Simulation summary

HSE06 predicts that a two-dimensional crystal of Bi2Te3 has an electron affinity (EA) of 4.26 eV.